Compound	Symmetry	Case	Functional	Remark	Result
low-density amorphous InGaZnO4 (5.24 g/cm³)	-	Zn atom (bonded to 4 O; 3.47 Å from the defect) at an O vacancy holding one H (charge -1; as H on metal; the missing O was bonded to 1 In, 1 Ga and 1 Zn; nearest metals In at 1.5 Å, Ga at 1.7 Å, Zn at 1.9 Å, Zn at 3.4 Å and Zn at 3.4 Å)	LAK on r²SCAN geometries	such values missed their lab check; a learned potential made the glass; metals trap two of the electrons, and in HSE06 such forms are almost never as stable as charge +1	nuclear quadrupole coupling constant C_Q of ⁶⁷Zn 20.6 MHz
gas-phase reaction AlBr3(py) → AlBr3 + pyridine	-	py: pyridine	a collision-limit estimate on ωB97M(2)//PBE0-D3(BJ)	not checked against measurements	upper-bound log10 k(p→∞) at 200 °C, with k in s⁻¹ -0.2; upper-bound log10 k(p→∞) at 300 °C, with k in s⁻¹ 3.1; upper-bound log10 k(p→∞) at 400 °C, with k in s⁻¹ 5.3
zirconium silicide (Zr2Si)	I4/mcm	randomly distributed Si vacancies, concentration 19% on the silicon sublattice, 6.2 per 100 sites overall	r²SCAN on PBEsol geometries	-	density of states at the Fermi level 0.54 states/(eV atom)
alpha-quartz SiO2	P3221	interstitial O next to interstitial O, charge +1, C1 but nearly C2 symmetry, atom: the other of the defect's two O, with 1 O as neighbours	DFT (r2SCAN)	-	highest local vibrational mode (LVM) frequency with only this atom allowed to move 1213 1/cm; middle principal Einstein frequency of the atom with the rest of the lattice held fixed 423 1/cm; single-atom vibrational frequency in the softest direction with all other atoms frozen 212 1/cm
adsorbed CH2CHCH2 on CoSi(100) (mixed Co/Si termination, SiCl precoverage 8.5 nm⁻²)	-	slab area 1.17 × 10⁻¹⁴ cm² per cell	optB88-vdW//rev-vdW-DF2	the same calculation in rev-vdW-DF2 missed its lab check on clean surfaces; the program warned about an electronic state; an adsorbed state may be short-lived; the search may have missed a lower arrangement of the layer; it binds differently on the clean surface	adsorption energy difference from the bare surface (positive if weaker) 2.09 eV
diamond cubic Si	Fd-3m	B on Si's site next to interstitial Cr, in its lowest form at each charge	hybrid DFT (HSE06)	-	lowest eigenvalue of the elastic dipole tensor in charge state +1, with the Fermi level at the VBM (positive for lattice expansion) -7.9 eV; middle eigenvalue of the elastic dipole tensor, charge state +1, E_F at the valence band maximum (positive for lattice expansion) -4.4 eV; highest principal component of the elastic dipole tensor, P_max (charge state +1, Fermi level at the valence band maximum, positive for expansion of the host) -2.8 eV
reaction Ir(Me-amd)(CO)2* + O* → Ir(CO)2* + CH3NC(CH3)(O)NCH3* on Ir(111)	-	Me-amd: N,N'-dimethylacetamidinate	harmonic transition-state theory on optB88-vdW//rev-vdW-DF2	the same calculation in rev-vdW-DF2 missed its lab check on barriers; only an estimate, as no saddle converged; further bonds break past the saddle	log10(k_f/s⁻¹) at 200 °C, per site at unit coverages -3.4; log10(k_f/s⁻¹) at 300 °C, per site at unit coverages -0.9; log10(k_f/s⁻¹) at 400 °C, per site at unit coverages 0.9; log10 of the reverse rate constant in s⁻¹ at 300 °C, per site at unit coverages 7.1
gas-phase reaction CH3C(O)OH + cyclo[NHSiH2NHSiH2] → CH3C(O)OSiH2NHSiH2NH2	-	second reactant: a molecular model of a silazane ring of two Si; surface modeled: silicon nitride	ωB97M-V//ωB97X-D3(BJ)	not checked against measurements; a structure keeps a stray imaginary mode	activation enthalpy ΔH‡ at 298 K for the singlet pathway from isolated reactants -25.5 kJ/mol